Relaxed structures from a DFT study of these cases:
- a Si vacancy with 4 N in place of 4 C beside it near the interface of nitrided SiO2 on the polar faces of 4H-SiC
- a Si vacancy near the interface of nitrided SiO2 on the polar faces of 4H-SiC

They can include metastable forms and reference structures, such as a clean host or a free molecule. Learned potentials proposed many of the starting structures, and made any amorphous part.

A periodic cell (C79H3N17O62Si121, charge +1, net moment 1 μB), relaxed in r2SCAN:
282
Lattice="11.0972 0 0 -0.4268 11.089 0 -0.4669 -0.38 26.8402" pbc="T T T"
C 7.982 0.7 0.546
C 2.02 2.057 0.72
C 3.278 7.287 0.697
C 0.2 7.945 0.69
C 10.123 2.938 0.802
C 6.334 6.513 0.757
N 4.998 1.377 0.931
C 1.208 5.054 0.872
N 8.369 8.785 0.895
N 5.397 9.566 0.874
N 10.537 10.969 0.907
N 7.088 3.607 0.978
N 4.185 4.281 0.982
N 9.244 5.821 1.012
N 2.441 10.249 0.95
Si 9.723 1.135 1.312
Si 5.019 7.851 1.279
Si 1.985 8.55 1.335
Si 10.04 9.287 1.3
Si 7.097 10.007 1.254
Si 1.569 0.324 1.366
Si 6.675 1.901 1.351
Si 3.749 2.586 1.368
Si 0.757 3.328 1.432
Si 8.771 4.133 1.433
Si 5.835 4.775 1.438
Si 2.937 5.513 1.43
Si 8.043 7.074 1.405
Si 4.13 10.758 1.365
Si -0.165 6.247 1.468
C 9.678 1.134 3.223
C 6.702 1.856 3.248
C 4.985 7.771 3.2
C 1.982 8.498 3.239
C 10.12 9.239 3.221
C 7.121 10.028 3.189
C 1.569 0.379 3.261
C 3.702 2.588 3.27
C 0.737 3.33 3.305
C 8.825 4.086 3.305
C 5.848 4.827 3.309
C 2.873 5.562 3.302
C -0.126 6.285 3.324
C 7.974 7.054 3.283
C 4.131 10.734 3.258
Si 8.829 10.488 3.847
Si 6.267 0.139 3.877
Si 3.274 0.868 3.903
Si 0.295 1.601 3.899
Si 8.399 2.352 3.89
Si 5.415 3.087 3.9
Si 2.445 3.828 3.919
Si 10.54 4.559 3.927
Si 7.55 5.325 3.921
Si 4.574 6.061 3.906
Si 1.583 6.786 3.911
Si 9.684 7.535 3.906
Si 6.692 8.295 3.854
Si 3.703 9.005 3.862
Si 0.716 9.744 3.884
C 6.264 0.136 5.783
C 3.274 0.872 5.811
C 0.295 1.606 5.805
C 8.402 2.35 5.789
C 5.415 3.092 5.794
C 2.437 3.835 5.809
C 10.543 4.567 5.813
C 7.551 5.319 5.808
C 4.568 6.061 5.8
C 1.581 6.793 5.808
C 9.684 7.533 5.797
C 6.688 8.279 5.765
C 3.704 9.004 5.773
C 0.721 9.748 5.796
C 8.827 10.483 5.759
Si 9.679 1.114 6.399
Si 6.692 1.859 6.405
Si 3.711 2.599 6.42
Si 0.729 3.336 6.419
Si 8.828 4.079 6.409
Si 5.843 4.822 6.414
Si 2.863 5.562 6.422
Si -0.131 6.301 6.414
Si 7.972 7.048 6.407
Si 4.988 7.783 6.407
Si 2.003 8.519 6.418
Si 10.107 9.258 6.401
Si 7.118 9.995 6.393
Si 4.13 10.726 6.412
Si 1.574 0.377 6.451
C 9.676 1.115 8.289
C 6.684 1.864 8.297
C 3.709 2.603 8.31
C 0.729 3.341 8.309
C 8.828 4.082 8.295
C 5.842 4.82 8.307
C 2.862 5.56 8.317
C -0.132 6.307 8.306
C 7.973 7.043 8.304
C 4.987 7.777 8.303
C 2.003 8.524 8.318
C 10.108 9.259 8.29
C 7.116 9.989 8.29
C 4.125 10.725 8.315
C 1.573 0.382 8.401
Si 10.936 -0.119 8.949
Si 7.957 0.626 8.909
Si 4.976 1.364 8.921
Si 10.109 2.843 8.886
Si 7.123 3.589 8.921
Si 4.143 4.328 8.945
Si 1.151 5.081 8.927
Si 9.259 5.809 8.921
Si 6.266 6.546 8.93
Si 3.283 7.286 8.942
Si 0.29 8.037 8.92
Si 8.402 8.769 8.926
Si 5.412 9.494 8.937
Si 2.014 2.128 8.961
Si 2.437 10.226 8.997
N 2.08 2.368 10.714
N 10.275 10.899 10.691
C 7.926 0.632 10.793
C 4.921 1.352 10.822
C 10.14 2.817 10.768
C 7.137 3.586 10.821
C 1.144 5.103 10.832
C 9.273 5.805 10.826
C 6.271 6.543 10.831
C 3.277 7.279 10.845
C 0.294 8.09 10.824
C 8.4 8.76 10.829
C 5.409 9.486 10.843
N 2.577 10.08 10.77
C 4.165 4.334 10.86
Si 9.668 1.077 11.34
Si 0.758 3.338 11.326
Si 6.662 1.862 11.42
Si 3.674 2.613 11.424
Si 8.868 4.056 11.411
Si -0.125 6.342 11.445
Si 7.978 7.044 11.424
Si 2.009 8.543 11.443
Si 10.098 9.315 11.42
Si 7.104 9.99 11.434
Si 4.092 10.699 11.431
Si 5.873 4.826 11.463
Si 2.868 5.569 11.451
Si 4.986 7.754 11.475
Si 0.429 1.354 13.117
C 9.688 1.071 13.227
C 0.762 3.179 13.204
C 6.701 1.873 13.29
C 8.896 4.044 13.343
C 8 7.06 13.292
C 1.976 8.518 13.341
C 10.143 9.352 13.349
C 7.088 9.992 13.326
C 4.09 10.713 13.335
C 3.684 2.573 13.357
C 5.909 4.825 13.381
C 2.866 5.562 13.36
C -0.123 6.314 13.374
C 4.974 7.728 13.405
Si 2.426 3.845 13.841
Si 10.615 4.553 13.839
Si 6.244 0.154 13.93
N 1.628 0.34 13.858
Si 8.449 2.318 13.891
Si 7.651 5.337 13.919
Si 9.673 7.62 13.932
Si 3.688 8.98 13.926
Si 8.778 10.516 13.92
Si 5.46 3.112 13.985
Si 4.582 5.983 14.04
Si 6.694 8.26 13.967
Si 3.301 0.858 14.059
Si 1.578 6.752 14.06
Si 0.742 9.732 14.116
C 0.848 3.707 14.794
H 6.71 8.25 15.448
O 8.452 2.157 15.526
H 0.625 2.905 15.494
O 7.958 5.445 15.527
O 3.49 8.928 15.548
N 9.513 7.778 15.645
O 8.568 10.711 15.554
N 6.321 0.409 15.672
O 3.673 0.979 15.655
N 5.401 3.105 15.738
O 4.538 5.665 15.671
N 1.642 6.771 15.834
N 0.751 9.38 15.834
Si 7.951 0.734 16.178
Si 5.099 1.469 16.306
Si 2.152 8.4 16.304
Si 8.993 6.321 16.418
O 10.364 5.424 16.649
Si 5.021 4.498 16.726
Si -0.616 8.757 16.708
Si 0.619 6.224 17.164
O 6.133 5.189 17.686
O 8.236 6.776 17.736
O 0.024 7.644 17.71
O 7.935 0.864 17.753
O 3.927 3.921 17.813
O 2.616 8.348 17.822
O 9.773 9.675 17.828
O 4.961 1.533 17.918
Si 6.884 6.359 18.516
O 1.158 5.626 18.591
O 5.965 7.683 18.672
O 0.28 0.645 18.817
Si 4.01 2.583 18.752
O 2.536 1.952 18.917
Si 10.014 10.464 19.221
Si 7.623 0.383 19.264
O 6.024 10.345 19.296
O 2.062 10.386 19.307
Si 2.475 8.824 19.351
Si 1.734 0.715 19.54
Si 5.542 8.841 19.731
O 8.998 -0.257 19.774
O 7.441 5.809 19.917
Si 0.684 6.349 20.02
O 3.952 8.773 19.99
O 7.412 1.733 20.118
O 10.143 6.199 20.1
O 1.431 7.812 20.076
O 4.607 2.811 20.221
O -0.373 9.804 20.557
Si 8.805 5.51 20.745
O 8.923 3.883 20.846
O 1.459 0.838 21.143
O 6.246 8.454 21.123
Si 7.912 2.705 21.331
O 1.191 5.636 21.387
Si 5.12 2.617 21.743
Si 0.221 10.674 21.822
O 6.541 3.387 21.885
O 5.436 1.073 22.145
O 8.567 6.125 22.209
O 7.614 10.419 22.154
O 8.636 1.836 22.491
Si 6.616 9.203 22.493
O 10.537 0.077 22.75
O 3.983 3.118 22.757
O 1.259 9.9 22.797
Si 8.977 0.332 22.995
Si 1.292 5.772 22.995
O 5.314 9.806 23.23
O 2.346 6.913 23.44
O 7.336 8.153 23.44
Si 5.28 0.231 23.523
O 1.827 4.364 23.55
Si 7.726 6.599 23.486
O 6.391 5.698 23.664
O -0.101 6.122 23.729
O 3.719 0.217 23.862
Si 3.182 3.658 24.044
Si 2.035 10.352 24.157
O 8.632 0.014 24.563
O 4.585 7.313 24.701
O 6.142 0.857 24.767
O 4.195 4.676 24.787
Si 5.294 5.857 24.83
O 8.632 6.525 24.801
Si 2.986 7.516 24.789
O 2.567 9.052 24.93
O 1.506 0.127 25.125
O 2.647 2.528 25.074
Si 10.123 6.047 25.091
O -0.058 2.153 25.211
O 8.265 2.366 25.349
Si 7.602 0.861 25.504
O 9.982 4.466 25.465
Si 1.42 1.648 25.681
Si 9.731 2.909 25.821
O 2.516 6.698 26.121
O -0.297 7.143 26.121
O 6.13 5.858 26.209
H 0.785 4.677 26.622

A periodic cell (C79H3N17O62Si121), relaxed in r2SCAN:
282
Lattice="11.0972 0 0 -0.4268 11.089 0 -0.4669 -0.38 26.8402" pbc="T T T"
C 7.989 0.699 0.555
C 2.028 2.056 0.728
C 3.287 7.287 0.708
C 0.209 7.946 0.699
C 10.131 2.937 0.81
C 6.342 6.514 0.767
N 5.006 1.375 0.938
C 1.216 5.055 0.879
N 8.377 8.785 0.902
N 5.406 9.565 0.882
N 10.546 10.969 0.913
N 7.096 3.606 0.983
N 4.193 4.281 0.988
N 9.251 5.822 1.019
N 2.45 10.248 0.957
Si 9.731 1.133 1.323
Si 5.028 7.851 1.293
Si 1.994 8.55 1.348
Si 10.048 9.287 1.312
Si 7.105 10.006 1.268
Si 1.578 0.322 1.377
Si 6.683 1.9 1.362
Si 3.758 2.585 1.378
Si 0.765 3.328 1.441
Si 8.777 4.133 1.444
Si 5.843 4.775 1.448
Si 2.945 5.513 1.44
Si 8.05 7.074 1.417
Si 4.139 10.757 1.378
Si -0.157 6.248 1.479
C 9.687 1.132 3.23
C 4.994 7.771 3.211
C 1.992 8.498 3.247
C 10.129 9.239 3.228
C 7.13 10.027 3.198
C 1.579 0.377 3.267
C 6.712 1.854 3.254
C 3.713 2.587 3.275
C 0.746 3.33 3.309
C 8.832 4.086 3.311
C 5.857 4.827 3.313
C 2.883 5.563 3.307
C -0.118 6.286 3.33
C 7.981 7.056 3.292
C 4.141 10.732 3.266
Si 6.277 0.138 3.892
Si 3.284 0.866 3.913
Si 0.304 1.6 3.907
Si 8.408 2.35 3.902
Si 5.428 3.087 3.91
Si 2.455 3.828 3.926
Si 10.548 4.56 3.934
Si 7.558 5.327 3.933
Si 4.584 6.061 3.917
Si 1.592 6.786 3.922
Si 9.691 7.538 3.919
Si 6.7 8.296 3.872
Si 3.711 9.004 3.878
Si 0.724 9.741 3.896
Si 8.838 10.485 3.86
C 6.274 0.135 5.794
C 3.285 0.869 5.813
C 0.305 1.602 5.805
C 8.413 2.348 5.796
C 5.434 3.091 5.797
C 2.449 3.834 5.807
C 10.549 4.569 5.812
C 7.559 5.323 5.814
C 4.581 6.062 5.805
C 1.59 6.792 5.812
C 9.69 7.538 5.805
C 6.695 8.28 5.781
C 3.712 9.001 5.786
C 0.73 9.742 5.802
C 8.835 10.478 5.766
Si 9.69 1.106 6.408
Si 6.706 1.857 6.425
Si 3.73 2.6 6.418
Si 0.737 3.337 6.418
Si 8.834 4.082 6.416
Si 5.853 4.822 6.43
Si 2.877 5.562 6.428
Si -0.126 6.305 6.421
Si 7.98 7.049 6.428
Si 4.995 7.782 6.43
Si 2.011 8.514 6.438
Si 10.117 9.259 6.426
Si 7.128 9.996 6.418
Si 4.14 10.724 6.428
Si 1.582 0.37 6.456
C 9.688 1.101 8.286
C 6.702 1.859 8.315
C 3.737 2.603 8.289
C 0.736 3.342 8.293
C 8.83 4.086 8.29
C 5.849 4.82 8.319
C 2.88 5.561 8.308
C -0.131 6.314 8.298
C 7.982 7.044 8.32
C 4.994 7.776 8.323
C 2.009 8.515 8.335
C 10.119 9.265 8.317
C 7.127 9.991 8.313
C 4.136 10.721 8.325
C 1.585 0.371 8.386
Si 7.981 0.627 8.946
Si 4.987 1.362 8.937
Si 2.044 2.117 8.914
Si 10.1 2.833 8.865
Si 7.131 3.589 8.941
Si 1.164 5.101 8.904
Si 9.27 5.805 8.938
Si -0.143 -0.11 8.983
Si 4.147 4.324 8.962
Si 6.274 6.544 8.954
Si 3.29 7.277 8.973
Si 0.295 8.032 8.95
Si 8.413 8.77 8.954
Si 5.422 9.493 8.963
Si 2.447 10.219 9.01
N 2.104 2.331 10.628
C 10.127 2.8 10.712
N 10.327 10.929 10.74
C 7.967 0.638 10.843
C 4.927 1.348 10.831
C 7.141 3.585 10.834
C 1.157 5.127 10.769
C 9.282 5.797 10.839
C 6.279 6.54 10.85
N 2.587 10.069 10.774
C 4.159 4.323 10.874
C 3.28 7.263 10.882
C 0.295 8.079 10.855
C 8.417 8.765 10.851
C 5.42 9.486 10.866
Si 0.77 3.332 11.142
Si 9.726 1.104 11.412
Si 6.668 1.862 11.44
Si 3.648 2.597 11.441
Si 8.885 4.043 11.433
Si 7.992 7.04 11.446
Si 4.094 10.699 11.448
Si 5.87 4.818 11.486
Si 2.85 5.54 11.499
Si -0.112 6.307 11.487
Si 4.99 7.749 11.503
Si 2.01 8.539 11.47
Si 10.118 9.33 11.455
Si 7.119 9.994 11.464
C 0.777 3.259 12.865
C 9.773 1.137 13.314
C 6.68 1.873 13.308
C 8.916 4.033 13.347
C 8.009 7.054 13.311
C 3.641 2.576 13.367
C 5.905 4.821 13.399
C 2.827 5.51 13.437
C -0.116 6.248 13.435
C 4.97 7.722 13.428
C 1.964 8.547 13.365
C 10.141 9.352 13.378
C 7.1 10.006 13.353
C 4.074 10.715 13.35
Si 6.231 0.156 13.945
N 1.575 0.431 13.928
Si 0.406 1.794 13.927
Si 8.428 2.336 13.905
Si 2.214 3.738 13.903
Si -0.354 4.352 13.877
Si 7.674 5.317 13.926
Si 3.681 8.982 13.943
Si 8.804 10.547 13.948
Si 5.412 3.111 13.986
Si 9.695 7.592 13.953
Si 6.702 8.257 13.984
Si 3.274 0.875 14.074
Si 4.556 5.961 14.063
Si 1.567 6.748 14.081
Si 0.727 9.803 14.129
C 0.725 3.3 15.19
O 8.412 2.168 15.544
O 7.965 5.433 15.541
H 6.719 8.248 15.466
O 3.487 8.934 15.567
O 8.57 10.724 15.586
N 6.311 0.403 15.691
O 3.673 0.974 15.673
N 5.384 3.105 15.749
O 4.557 5.682 15.706
N 9.517 7.771 15.668
N 1.637 6.786 15.865
N 0.739 9.398 15.854
Si 7.937 0.741 16.189
Si 5.09 1.47 16.314
H 0.693 3.305 16.279
Si 2.14 8.419 16.314
Si 8.998 6.311 16.427
Si 5.021 4.495 16.735
O 10.366 5.433 16.704
Si -0.62 8.758 16.722
Si 0.618 6.241 17.186
O 6.136 5.167 17.715
O 8.235 6.769 17.748
O 0.028 7.662 17.744
O 7.927 0.87 17.769
O 3.926 3.929 17.835
O 2.609 8.383 17.838
O 9.753 9.67 17.847
O 4.958 1.534 17.933
Si 6.888 6.347 18.523
O 1.169 5.642 18.615
O 5.969 7.674 18.688
O 0.296 0.635 18.819
Si 4.014 2.59 18.761
O 2.537 1.966 18.949
Si 10.015 10.466 19.226
Si 7.627 0.39 19.275
O 6.04 10.338 19.322
Si 2.482 8.835 19.369
O 2.084 10.401 19.365
Si 1.738 0.724 19.559
Si 5.551 8.833 19.742
O 9.013 -0.224 19.797
O 7.446 5.811 19.934
Si 0.691 6.364 20.032
O 3.962 8.769 20.005
O 7.405 1.737 20.136
O 10.149 6.208 20.125
O 1.442 7.823 20.106
O 4.615 2.816 20.235
O -0.375 9.806 20.568
Si 8.81 5.515 20.756
O 8.929 3.886 20.865
O 6.248 8.444 21.141
O 1.435 0.856 21.16
Si 7.916 2.707 21.343
O 1.196 5.64 21.399
Si 5.127 2.619 21.752
Si 0.218 10.676 21.829
O 6.548 3.387 21.908
O 5.44 1.074 22.157
O 8.57 6.128 22.224
O 7.613 10.415 22.166
O 8.644 1.833 22.501
Si 6.616 9.2 22.505
O 10.537 0.061 22.772
O 3.99 3.119 22.77
O 1.266 9.907 22.801
Si 8.978 0.328 23.005
Si 1.295 5.775 23.004
O 5.316 9.806 23.243
Si 5.285 0.233 23.534
Si 7.729 6.6 23.498
O 2.349 6.915 23.451
O 7.336 8.154 23.459
O 1.832 4.367 23.561
O 6.395 5.698 23.675
O -0.097 6.123 23.74
O 3.725 0.221 23.874
Si 3.186 3.66 24.053
Si 2.039 10.356 24.162
O 8.632 0.011 24.574
O 4.59 7.317 24.706
O 6.146 0.859 24.779
O 4.198 4.681 24.797
Si 5.297 5.861 24.84
O 8.636 6.525 24.814
Si 2.991 7.52 24.798
O 2.571 9.055 24.935
O 1.51 0.129 25.131
O 2.652 2.53 25.082
Si 10.128 6.047 25.102
O -0.051 2.154 25.22
O 8.272 2.364 25.357
Si 7.606 0.86 25.518
O 9.986 4.465 25.471
Si 1.426 1.648 25.692
Si 9.737 2.907 25.831
O 2.524 6.702 26.13
O -0.29 7.143 26.128
O 6.135 5.864 26.217
H 0.793 4.679 26.628

A periodic cell (C79H3N17O62Si121, charge +2), relaxed in r2SCAN:
282
Lattice="11.0972 0 0 -0.4268 11.089 0 -0.4669 -0.38 26.8402" pbc="T T T"
C 7.99 0.698 0.546
C 2.028 2.054 0.721
C 3.281 7.274 0.682
C 0.215 7.936 0.679
C 10.131 2.936 0.8
C 6.338 6.508 0.753
N 5.008 1.372 0.933
C 1.216 5.048 0.872
N 8.382 8.782 0.899
N 5.408 9.566 0.876
N 10.547 10.967 0.908
N 7.096 3.603 0.98
N 4.193 4.275 0.986
N 9.249 5.82 1.019
N 2.454 10.249 0.953
Si 7.109 10.01 1.249
Si 9.73 1.134 1.304
Si 6.686 1.895 1.346
Si 5.031 7.859 1.279
Si 1.997 8.561 1.336
Si 10.052 9.291 1.295
Si 1.579 0.325 1.36
Si 3.756 2.578 1.362
Si 0.765 3.321 1.427
Si 8.779 4.127 1.429
Si 5.842 4.767 1.436
Si 2.945 5.501 1.428
Si 8.055 7.075 1.406
Si 4.143 10.759 1.363
Si -0.156 6.238 1.465
C 9.69 1.128 3.22
C 6.714 1.851 3.246
C 4.993 7.767 3.198
C 1.996 8.492 3.234
C 10.133 9.233 3.218
C 7.131 10.024 3.189
C 1.581 0.373 3.259
C 3.715 2.584 3.268
C 0.747 3.326 3.302
C 8.833 4.082 3.303
C 5.857 4.823 3.308
C 2.883 5.559 3.301
C -0.118 6.282 3.322
C 7.979 7.052 3.287
C 4.144 10.73 3.259
Si 8.836 10.487 3.848
Si 6.277 0.139 3.882
Si 3.284 0.866 3.904
Si 0.303 1.599 3.895
Si 8.408 2.349 3.891
Si 5.428 3.084 3.899
Si 2.454 3.824 3.916
Si 10.548 4.555 3.923
Si 7.558 5.322 3.924
Si 4.583 6.058 3.908
Si 1.591 6.782 3.912
Si 9.692 7.535 3.909
Si 6.701 8.298 3.863
Si 3.712 9.008 3.871
Si 0.722 9.746 3.887
C 6.276 0.132 5.788
C 3.286 0.865 5.807
C 0.307 1.597 5.797
C 8.415 2.344 5.788
C 5.436 3.088 5.79
C 2.451 3.83 5.801
C 10.55 4.564 5.805
C 7.559 5.319 5.808
C 4.582 6.058 5.799
C 1.59 6.788 5.806
C 9.689 7.533 5.799
C 6.695 8.277 5.775
C 3.713 8.998 5.779
C 0.731 9.737 5.795
C 8.837 10.474 5.757
Si 9.694 1.1 6.402
Si 6.712 1.852 6.42
Si 3.736 2.594 6.413
Si 0.743 3.33 6.411
Si 8.839 4.075 6.411
Si 5.857 4.815 6.426
Si 2.881 5.555 6.423
Si -0.122 6.295 6.416
Si 7.982 7.04 6.424
Si 4.999 7.774 6.427
Si 2.014 8.507 6.436
Si 10.119 9.252 6.422
Si 7.132 9.989 6.413
Si 4.145 10.719 6.425
Si 1.587 0.365 6.452
C 9.687 1.101 8.279
C 6.701 1.86 8.31
C 3.735 2.603 8.284
C 0.732 3.342 8.287
C 8.827 4.087 8.286
C 5.847 4.82 8.314
C 2.876 5.56 8.303
C -0.135 6.314 8.295
C 7.979 7.045 8.315
C 4.99 7.776 8.319
C 2.007 8.514 8.332
C 10.117 9.265 8.312
C 7.126 9.993 8.308
C 4.135 10.722 8.32
C 1.583 0.37 8.383
Si 7.984 0.625 8.949
Si 4.992 1.36 8.94
Si 2.048 2.117 8.914
Si 10.102 2.829 8.867
Si 7.133 3.587 8.945
Si 1.167 5.095 8.907
Si 9.271 5.8 8.944
Si -0.145 -0.115 8.987
Si 4.15 4.322 8.965
Si 6.276 6.54 8.959
Si 3.291 7.272 8.979
Si 0.294 8.027 8.956
Si 8.414 8.765 8.959
Si 5.425 9.488 8.967
Si 2.451 10.214 9.013
N 2.099 2.338 10.625
C 10.119 2.806 10.713
N 10.323 10.933 10.739
C 7.965 0.643 10.841
C 4.925 1.354 10.828
C 7.137 3.59 10.833
C 1.152 5.129 10.768
C 9.276 5.802 10.839
C 6.274 6.544 10.848
C 8.412 8.77 10.848
N 2.588 10.067 10.773
C 4.154 4.328 10.872
C 3.276 7.264 10.881
C 0.289 8.079 10.853
C 5.417 9.488 10.864
Si 0.76 3.333 11.148
Si 9.723 1.111 11.422
Si 8.879 4.049 11.445
Si 6.662 1.868 11.452
Si 3.639 2.601 11.454
Si 5.862 4.822 11.499
Si 2.84 5.543 11.513
Si -0.12 6.311 11.503
Si 7.987 7.048 11.457
Si 4.982 7.753 11.518
Si 2.001 8.544 11.484
Si 10.113 9.339 11.469
Si 7.114 10.003 11.476
Si 4.088 10.707 11.462
C 0.769 3.265 12.87
C 9.769 1.142 13.316
C 6.676 1.879 13.31
C 8.004 7.06 13.314
C 3.636 2.581 13.367
C 8.91 4.037 13.35
C 5.901 4.825 13.401
C 2.821 5.511 13.438
C -0.121 6.252 13.437
C 4.965 7.726 13.431
C 1.959 8.549 13.366
C 10.137 9.357 13.379
C 7.097 10.012 13.355
C 4.071 10.721 13.352
N 1.571 0.435 13.925
Si 0.4 1.795 13.934
Si 8.422 2.341 13.917
Si 2.208 3.742 13.913
Si -0.361 4.358 13.887
Si 7.669 5.323 13.937
Si 6.227 0.163 13.96
Si 5.406 3.117 14.002
Si 9.689 7.599 13.966
Si 6.698 8.263 13.996
Si 3.674 8.988 13.953
Si 8.8 10.553 13.959
Si 3.266 0.879 14.085
Si 4.55 5.965 14.078
Si 1.562 6.754 14.097
Si 0.721 9.808 14.144
C 0.722 3.3 15.191
O 8.408 2.171 15.549
O 7.963 5.44 15.543
H 6.71 8.257 15.475
O 3.479 8.943 15.57
O 8.565 10.731 15.589
N 6.308 0.41 15.695
O 3.671 0.979 15.675
O 4.549 5.682 15.709
N 9.508 7.779 15.671
N 5.379 3.111 15.753
N 1.638 6.791 15.866
N 0.734 9.399 15.855
Si 7.934 0.746 16.207
Si 5.085 1.476 16.329
H 0.689 3.306 16.279
Si 2.137 8.426 16.331
Si 8.997 6.314 16.439
O 10.369 5.437 16.686
Si -0.627 8.763 16.733
Si 5.018 4.501 16.753
Si 0.618 6.241 17.193
O 6.14 5.175 17.715
O 0.027 7.663 17.741
O 7.919 0.872 17.78
O 3.922 3.931 17.84
O 8.237 6.769 17.756
O 2.61 8.384 17.847
O 9.747 9.678 17.849
O 4.955 1.541 17.941
Si 6.889 6.351 18.537
O 1.171 5.639 18.611
O 5.971 7.676 18.693
O 0.301 0.633 18.823
Si 4.011 2.596 18.776
O 2.538 1.968 18.962
Si 10.017 10.469 19.234
Si 7.626 0.39 19.293
O 6.04 10.338 19.332
Si 2.486 8.836 19.383
O 2.088 10.401 19.371
Si 1.741 0.723 19.569
O 9.015 -0.222 19.804
Si 5.552 8.833 19.752
O 7.45 5.809 19.943
Si 0.696 6.358 20.035
O 3.964 8.765 20.016
O 7.407 1.74 20.149
O 10.157 6.205 20.126
O 1.444 7.818 20.108
O 4.624 2.83 20.241
O -0.373 9.798 20.568
Si 8.818 5.515 20.761
O 8.936 3.889 20.877
O 6.252 8.438 21.148
O 1.436 0.848 21.171
Si 7.925 2.709 21.353
O 1.21 5.627 21.395
Si 5.136 2.621 21.756
Si 0.22 10.665 21.831
O 6.557 3.384 21.926
O 5.433 1.071 22.157
O 8.584 6.137 22.229
O 7.604 10.423 22.169
O 8.658 1.834 22.51
Si 6.615 9.202 22.508
O 10.541 0.044 22.78
O 4 3.122 22.777
O 1.268 9.893 22.804
Si 8.985 0.325 23.001
Si 1.311 5.768 22.995
O 5.312 9.802 23.25
O 2.37 6.907 23.444
Si 5.28 0.23 23.529
Si 7.737 6.613 23.495
O 7.339 8.164 23.471
O 1.837 4.367 23.577
O 6.404 5.706 23.677
O -0.078 6.13 23.736
O 3.723 0.215 23.886
Si 3.196 3.658 24.055
Si 2.037 10.349 24.16
O 8.64 0.014 24.576
O 4.594 7.315 24.743
O 6.141 0.859 24.779
O 4.204 4.68 24.812
Si 5.305 5.857 24.834
O 8.645 6.534 24.818
Si 2.997 7.523 24.785
O 2.561 9.048 24.949
O 1.509 0.121 25.138
O 2.661 2.53 25.092
Si 10.135 6.046 25.081
O -0.048 2.156 25.214
O 8.267 2.373 25.358
Si 7.605 0.865 25.496
O 9.993 4.471 25.477
Si 1.429 1.646 25.674
Si 9.738 2.909 25.813
O 2.519 6.695 26.129
O -0.277 7.148 26.123
O 6.146 5.859 26.22
H 0.793 4.669 26.621
